crystal, space group, method, calculated band-gap energy [eV]
KLiNb2O6, #160, HSE12s, 4.18